Computed values

SiC (F-43m), interstitial H at the C core of the 30° Shockley partial, Burgers vector 1/6⟨112⟩, line along ⟨110⟩, glide plane (111), core structure: glide set, with its core atoms paired along the line, one defect per 12.3 Å of line
functional: HSE06 on r²SCAN geometries
remark: not checked against measurements
most stable charge state (at the core, Fermi level at mid-gap): 0.00 e
most stable charge state (in the bulk, Fermi level at mid-gap): 1 e
transition level above the bulk valence band (0/-1, at the core): 1.67 eV
transition level above the bulk valence band (+1/-1, in the bulk): 1.75 eV

AlMo$_{3}$ (Pm$\bar{3}$n, cubic), vacancy-assisted Ti migration, substitutional on the Mo site, paired with V_Mo
functional: optB86b-vdW on r²SCAN geometries
remark: not checked against measurements
solute-vacancy binding energy (positive if they attract): 0.09 eV

β-Si$_{3}$N$_{4}$(0001) with F and NH coverages of 6.0 and 6.0 nm⁻², respectively, etch step (*N)2SiF2 + Cl(g) → (*N)SiClF2 + *N• (Cl• breaking the Si-N back bond, from the Si side; once the site has reacted with 1 HF; the site also has a dative bond to *NH2), 1.50 nm² surface cell
functional: RPBE//r²SCAN+rVV10
remark: r2SCAN+rVV10 missed its lab check on barriers; any barrier to the etchant's arrival is left out; other bonds change too; semilocal DFT tends to lower or remove radicals' barriers; the saddle covers only a later part of the step; the saddle covers only part of the step; the saddle may be that of another motion
reverse barrier: 0.85 eV

GaInO$_{4}$Zn (P2/m, monoclinic), nearest-neighbor N$_\text{O}$–Si$_\text{Ga}$ pair, with an ordered cation distribution, O site with local environment 2 Ga + 2 Zn, mean neighbour distance 2.03 Å, net spin moment 0 μB when the charge is +2 and 1 μB when it is +1, in a metastable geometry when it is +2
functional: HSE
remark: a lower electronic state was found; one vibration describes it poorly; from an extrapolated curve; such values missed their lab check
Huang Rhys factor (charge +1, from the geometry of charge +2): 130

monoclinic ZrO2 (P21/c), Ga on Zr's site next to Ge on Zr's site, charge -3
functional: r²SCAN
Bader charge of Zr (one atom 3.1 Å from the defect's centre): 2.66 e
Bader charge of O (mean over 2 atoms 3.1 Å from the defect's centre): -1.31 e
Bader charge of O (one atom 3.3 Å from the defect's centre): -1.33 e
Bader charge of O (one atom 3.4 Å from the defect's centre): -1.31 e
Bader charge of O (one atom 3.8 Å from the defect's centre): -1.30 e
Bader charge of O (mean over 2 atoms 3.9 Å from the defect's centre): -1.33 e

ZrSiO4 (I41/amd), F on O's site next to La on Zr's site, charge -1, spin 1/2, about Cs symmetry, nucleus: Si with 4 O at 1.61 to 1.63 Å, 3.66 Å from the atom with the most spin, mean of 2 alike
functional: HSE
remark: this charge is never the stable one
net spin on the atom (in its Voronoi cell): 0.005 electrons
net p spin on the atom (in its PAW sphere): 0.002 electrons
net d spin on the atom (in its PAW sphere): 0.002 electrons

alpha-quartz GeO$_{2}$, migration of the S interstitial, path: the lowest for long-range travel along one line, charge 0
functional: HSE
remark: a rival form or path lies close; not checked against measurements
lowest principal value of the saddle's elastic dipole less the ground state's orientation average (positive if it expands the crystal): -3.9 eV
middle principal value of the saddle's elastic dipole less the ground state's orientation average (positive if it expands the crystal): -3.6 eV
highest principal value of the saddle's elastic dipole less the ground state's orientation average (positive if it expands the crystal): 0.8 eV

amorphous ternary oxide containing indium and gallium in a mole ratio of 1 to 1, Ga atom (bonded to 4 O; 2.81 Å from the defect) at an O vacancy (charge +2; the missing O was bonded to 3 In; nearest metals In at 2.7 Å, In at 2.7 Å, Ga at 2.8 Å, In at 2.9 Å and In at 3.2 Å)
functional: LAK on r²SCAN geometries
remark: such values missed their lab check; a learned potential made the glass
quadrupole coupling C_Q of ⁷¹Ga: -16.7 MHz

H-terminated Ge(100)-(2×1) (one H per dimer atom), etch step (*Ge)2(*GeH)Ge(NH2) + HF(g) → (*Ge)2GeF(NH2) + *GeH2 (HF breaking the Ge-Ge dimer bond), 1.28 nm² surface cell
functional: RPBE//r²SCAN+rVV10
remark: r2SCAN+rVV10 missed its lab check on barriers; a higher saddle may lie on the way
activation barrier (from the adsorbed state): 1.48 eV
transition-state energy (relative to the separated reactants): 1.07 eV
reverse barrier: 1.13 eV

amorphous In-Ga-Zn-O (In:Ga:Zn = 3:2:1), In atom (bonded to 5 O; 3.74 Å from the defect) at an O vacancy holding one H (charge +1; as H on metal; the missing O was bonded to 3 In and 1 Ga; nearest metals In at 2.1 Å, In at 2.3 Å, In at 2.3 Å, Ga at 2.4 Å and Ga at 3.7 Å)
functional: r²SCAN
remark: such values missed their lab check, which had only other elements; a learned potential made the glass
quadrupole coupling C_Q of ¹¹⁵In: 224 MHz
field-gradient asymmetry η: 0.75

bilayer of H-WSeTe (Te-W-Se from the bottom) on H-WSeTe (Se-W-Te from the bottom) in AbA BaB stacking, site order: bottom to top, uppercase = anion
functional: r²SCAN+rVV10
remark: not checked against measurements
interlayer spacing between the facing atomic planes: 3.588 Å
interlayer shear mode of rigid layers: 15.7 cm-1
interlayer breathing mode of rigid layers: 23.3 cm-1

Si$_{3}$H$_{8}$* → SiH$_{3}$SiH$_{2}$* + SiH$_{3}$* on Si-terminated TaSi$_{2}$(10$\bar{1}$2) with 7.9 CH$_{3}$O nm⁻² preadsorbed, surface cell area 1.53 nm²
functional: RPBE//rev-vdW-DF2
remark: the surface itself rearranges; the layer rearranges into a lower form than its reference; an adsorbed state may be short-lived; it may split as it lands; the layer has a lower arrangement that the search missed; counts from the reactant's rearranged layer; the top may be too high, as its layer is in a higher form than the reactant's; the search may have missed a lower arrangement of the layer; may include a further rebuilding of the surface; getting through the layer probably has a higher barrier; only an estimate, as no saddle converged; the reactant is unbound in this method, so this means little
activation barrier from the adsorbed reactant: 2.85 eV

ferroelectric orthorhombic HfO$_{2}$, La$_\text{Hf}$ center, charge 0, spin 1/2, about C1 symmetry, nucleus: Hf with 7 O at 2.02 to 2.25 Å, 2.1 Å from the atom with the most spin, mean of 2 alike
functional: DD-PBE0 on HSE06 geometries
remark: a lower, rearranged state exists; the electron may be partly the host's own; the isotropic part lacks core polarization
isotropic ¹⁷⁷Hf hyperfine coupling a: -23.4 MHz
axial ¹⁷⁷Hf hyperfine coupling b (A∥ = a + 2b): -0.93 MHz

adsorbate-free TiC(100), ordered monolayer of the amine C4H11N (R-NH2 → RNH2*, R = butyl), packing density 3.57 molecules/nm², 1 per supercell
functional: rev-vdW-DF2
remark: this kind of calculation missed its lab check; such tilts were far too large
tilt of the tails from the surface normal: 63 degrees

O_i near the SiO$_{2}$/Al$_{0.25}$Ga$_{0.75}$N interface, both polar faces of Al$_{0.25}$Ga$_{0.75}$N, 0.4 Å into the amorphous SiO2 from interface 2, the N face, (000-1), of Al0.25Ga0.75N against SiO2, bonded to 1 N + 1 Si at charge +1, bonded to 1 Al + 1 Ga + 1 Si at charge -2, Fermi level at the VBM of Al0.25Ga0.75N, against O2 molecules
functional: HISS
remark: one site in one model; not converged with the cell's size; not checked against measurements
formation energy (charge -2): 6.82 eV

zircon-type HfO$_{4}$Si, nearest-neighbor La$_\text{Hf}$–Ti$_\text{Hf}$ pair, energetically preferred configuration in each charge state
functional: HSE
remark: not checked against measurements
change in formation energy at a hydrostatic volume change of -1.5% (charge -1, Fermi level at the valence band top): 246 meV
change in formation energy at a hydrostatic volume change of +1.5% (charge -1, Fermi level at the valence band top): -250 meV
change in formation energy at -2% biaxial strain in the (001) plane (charge -1, Fermi level at the valence band top): 380 meV
change in formation energy at +2% biaxial strain in the (001) plane (charge -1, Fermi level at the valence band top): -412 meV
change in formation energy at -1% strain under uniaxial stress along [100] in the most favourable orientation (charge -1, Fermi level at the valence band top): 90 meV
change in formation energy at +1% strain under uniaxial stress along [100] in the most favourable orientation (charge -1, Fermi level at the valence band top): -96 meV

gaseous AsH(NMe2), name: (dimethylamido)hydridoarsenic
functional: binary-encounter-Bethe (BEB) theory on G0W0 levels//ωB97X-D3(BJ)
remark: not checked against measurements
electron energy at the peak of the ionization cross section: 66 eV

clean Cu(110), C atom (in C6H5CoO; bonded to O and Co, and to 2 Cu of the surface) of the adsorbed product of the step CoCp(CO)2 → Co(C5H5)(CO)* + CO*, adsorbed at a surface density of 0.93 × 10¹⁴ per cm²
functional: r²SCAN ΔSCF on r²SCAN+rVV10 geometries
remark: its lab check passed, but had no case like this; the product may have lower forms
core-level C 1s binding energy (from the Fermi level, calibrated to one measured line): 285.61 eV

cubic AsB, Ni$_\text{i}$ center, ground-state configuration along the migration path
functional: HSE
remark: not checked against measurements
relaxation volume (charge 0): 7.8 Å³

reaction MoCp2Cl2(g) + 4 Zn(C2H5)2(g) → Mo(s) + 2 Zn(C2H5)Cl(g) + 2 Zn(g) + 2 CpH(g) + 6 C2H4(g) + 2 H2(g)
functional: ωB97M(2) with measured sublimation enthalpies
remark: the same calculation in ωB97M-V missed its lab check
reaction enthalpy at 298 K: 5.02 eV

HfZrO4 (Pc), F on O's site next to N on O's site, polar orthorhombic phase, Hf and Zr in alternate (001) planes, charge -1, spin 1/2, on the O site with 1 Hf and 2 Zr at a mean 2.11 Å and the O site with 2 Hf and 2 Zr at a mean 2.19 Å, about C1 symmetry, nucleus: N with 2 Zr at 2.09 to 2.21 Å and 2 Hf at 2.11 to 2.17 Å, part of the defect, 4.65 Å from the atom with the most spin
functional: r²SCAN on HSE06 geometries
quadrupole coupling eQVzz/h of ¹⁴N: 0.67 MHz
net spin on the atom (in its Voronoi cell): 0.000 electrons

InP (F-43m), Fe on In's site at the P core of the 30° Shockley partial, Burgers vector 1/6⟨112⟩, line along ⟨110⟩, glide plane (111), core structure: glide set, with its core atoms paired along the line, one defect per 16.7 Å of line
functional: r²SCAN
distance from Fe to its nearest atom (at the core, charge -1): 2.40 Å
Löwdin charge of Fe (at the core, charge -1): 0.99 e
Hirshfeld moment of Fe (at the core, charge -1): 3.39 μB
distance of its best site from the core's centre (charge -1): 1.9 Å
excess Voronoi volume of its best site in the clean core (charge -1): 9.8 %

reaction RuCp2* → Ru(cyclo[CCHCHCHCH])(Cp)* + H* on Ru(0001) precovered with 3.8 CO per nm², surface cell area 1.59 nm²
functional: harmonic transition-state theory on rev-vdW-DF2
remark: this method missed its lab check on clean surfaces' barriers; may be too fast, as any rise to the separated fragments isn't counted
log10 of the forward rate constant in s⁻¹ (200 °C): 10.9
log10 of the forward rate constant in s⁻¹ (300 °C): 11.2
log10 of the forward rate constant in s⁻¹ (400 °C): 11.5

wurtzite ZnO(0001) film sandwiched between C-terminated TiC(111) electrodes under short-circuit conditions, film thickness 8 cation planes, misfit strain taken up by rock-salt TiC, sharp interfaces, no domain walls, P directed away from the interface at plane 1
functional: r²SCAN+rVV10
remark: not checked against measurements; the electrode is strained by up to 5.7%; an electrode reconstructed
density of states at the Fermi level in cation plane 1: 0.0073 per eV per cation
density of states at the Fermi level in cation plane 2: 0.00087 per eV per cation
density of states at the Fermi level in cation plane 3: 0.00036 per eV per cation
density of states at the Fermi level in cation plane 4: 0.00027 per eV per cation
density of states at the Fermi level in cation plane 5: 0.00026 per eV per cation
density of states at the Fermi level in cation plane 6: 0.00023 per eV per cation